Computed values

Compound & Symmetry & System & Functional & Remark & Result \\
\hline
Na3Y3(BO3)4 & P63mc, #186 & - & BSE on r²SCAN & - & linear dichroism of the O K edge 1.37 Mb; depth of the O K edge's first peak under the conduction band by the Bethe-Salpeter equation 0.4 eV \\
HgSnS3 & C2221, #20 & temperature: 300, grain: 20 & r2SCAN & - & lattice thermal conductivity along c at 300 K by the Boltzmann equation in r2SCAN 0.80 W/(m K) \\
Y12Ni6Zn & Im-3, #204 & - & r2SCAN & - & volume 24 Å³ per atom \\
Sc2InO & P63/mmc, #194 & - & r2SCAN & - & theoretical band gap 0.0 eV \\
Pr4SnTe3 & I4/mmm, #139 & - & r2SCAN & - & density 6.64 g/cm³; energy above competing phases -3 meV/atom; states at Fermi level 0.42 per eV per atom \\
TbFe6Ga6 & Immm & - & r2SCAN & 4f moments left out & magnetic moment 1.0 μB per atom \\
HgAu2SiTeSe3 & Cm, #8 & - & HSE06 & - & theoretical band gap 0.5 eV \\
Ag8Se(211) slab & I4/mmm, #139 & - & r²SCAN+rVV10 & - & work function 4.5 eV \\
As2S3 (arsenious sulfide) & P21/c, #14 & - & HSE06+D3 & - & magnetic moment 0.0 μB per atom \\
Gd3YV4O16(021) slab & C222, #21 & - & r²SCAN+U & - & surface energy 0.8 J/m² \\
Er3Pt2Si3 & Cmcm & - & r2SCAN & - & shear modulus 72 GPa; Young's modulus 181 GPa \\
ordered Sr0.8Ca0.2O & I4/m, #87 & wavelength: 193, thickness: 2000, diameter: 50, bias: 3, gap: HSE06, bands: semilocal & HSE06, with r²SCAN's spin-orbit correction & - & theoretical band gap in the photodiode 4.87 eV \\